First-principles data

- orthorhombic Au1 Hf1 N1 (Pmmn, #59): HSE06 density of states N(E) averaged over approximately EF ± 0.2 eV 0.113 states/eV per atom
- orthorhombic Au3 In8 Pd2 (Cmmm, #65), (100) surface, 9.2 Å thick film: PBEsol density of states N(E) averaged over approximately EF ± 0.2 eV 0.429 states/eV per atom
- Al12 Cr1, (001)-oriented film, thickness ~8 Å, Ga replacing the outermost Al atoms: HSE06 (remark: doubtful) density of states N(E) averaged over approximately EF ± 0.2 eV 0.334 states/eV per atom, largest single-site spin moment (m_max) 3.065 μ_B
- tetragonal Cu1 Pt4 (I4/m, #87): LDA density of states N(E) averaged over approximately EF ± 0.2 eV 1.299 states/eV per atom
- La4Sn2O (I4/mmm): OFR2 density of states N(E) averaged over approximately EF ± 0.2 eV 1.178 states/eV per atom
- cubic Ba1 Mg3 (Fm-3m, #225), (110) surface, 16.5 Å thick film: r2SCAN+SOC density of states N(E) averaged over approximately EF ± 0.2 eV 0.707 states/eV per atom
- hexagonal Au2 Ga1 Mg1 (P63/mmc, #194), (10-10) surface, 7.6 Å thick film: r2SCAN+SOC (remark: doubtful) density of states N(E) averaged over approximately EF ± 0.2 eV 0.326 states/eV per atom
- monoclinic S3 Se1 Ta1 W1 (Cm, #8), isolated sheet, 1-layer-thick film: rMS-RPBEl density of states N(E) averaged over approximately EF ± 0.2 eV 0.463 states/eV per atom